Computed values

At the PET-OMat-S (machine-learned potential) level, the (100) surface of Hf2Co2In (space group P4/mbm) (7.1 Å film) shows a surface energy of 1.64 J/m². According to EAM (force field), Ag2Cu7 (space group #162) (remark: without LO-TO splitting) has a top optical phonon of 217 cm⁻¹. According to HSE06, NaAlSe2 (space group C2/c) has a calculated band gap of 3.61 eV. According to LDA, the Cd(Ge) defect (site 2 of 2) in 4H-Ge (space group #194) (1 in 72) (remark: doubtful: it includes the strain energy of another functional's geometry) has a substitution energy of 1.20 eV. According to HSE06, MgGa2GeN4 (space group #121) has a calculated band gap of 3.43 eV. At the HSE06 level, a slab model of the (001) surface of Fe3Co4 (about 10 Å thick ({100} on the underlying cubic axes)) shows a work function of 4.00 eV. At the BEEF-vdW level, ordered Cd0.5Hg0.5Ge0.5Si0.5P2 (space group #82) shows a hole mass (harmonic mean over directions) of 0.190 m_e and an energy of mixing from Cd2GeSiP4 and Hg2GeSiP4 in the I-4 structure of 0.035 meV/atom. According to r²SCAN, TiTaNb3 (space group C2/m) has a density of states within about 0.2 eV of the Fermi level of 1.427 states/eV per atom. According to r²SCAN, TaPt4 (space group #87) has a bulk modulus of 276 GPa. At the GGA-PBEsol level, ordered Cd0.5Mg0.5S0.25Se0.75 (space group #8) shows a volume of 26.3 Å³ per atom. At the r²SCAN level, the V(Ge) (q = 0) defect in a sheet of GeTe (32-atom cell, Te-rich) shows a defect formation energy of 1.51 eV. At the PBEsol+D3(BJ) level, the Ge(Ga) defect (site 2 of 2) in InGa2Al3Sb6 (space group #8) (1 in 6) (remark: doubtful: it includes the strain energy of another functional's geometry) shows a substitution energy of 0.79 eV.